{"compound": "Co2Ni3Cu", "space_group": "Cm", "method": "DFT (PBE)", "mean separation ⟨d⟩ between cobalt and its 12 closest neighbors [Å]": 2.494, "mean separation ⟨d⟩ between nickel and its 12 closest neighbors [Å]": 2.501}
{"compound": "Fe2Co2Ni", "space_group": "Imm2, No. 44", "method": "DFT (PBE)", "mean separation ⟨d⟩ between cobalt and its 12 closest neighbors [Å]": 2.516}
{"compound": "MnCo2Pd3Ni6", "space_group": "Pm, No. 6", "method": "DFT (PBEsol)", "mean separation ⟨d⟩ between cobalt and its 12 closest neighbors [Å]": 2.539}
{"compound": "FeCo4Pd", "space_group": "Cm, No. 8", "method": "DFT (PBEsol)", "mean separation ⟨d⟩ between cobalt and its 12 closest neighbors [Å]": 2.515, "mean separation ⟨d⟩ between palladium and its 12 closest neighbors [Å]": 2.553}
{"compound": "PtFeCo5Ni", "space_group": "Immm", "method": "DFT (PBEsol)", "mean separation ⟨d⟩ between cobalt and its 12 closest neighbors [Å]": 2.510}
{"compound": "Co5Cu", "space_group": "Cm, No. 8", "method": "DFT (PBE)", "mean separation ⟨d⟩ between cobalt and its 12 closest neighbors [Å]": 2.495}
{"compound": "Co8IrAg2Cu", "space_group": "Pm", "method": "DFT (PBEsol)", "mean separation ⟨d⟩ between cobalt and its 12 closest neighbors [Å]": 2.546, "mean separation ⟨d⟩ between iridium and its 12 closest neighbors [Å]": 2.550}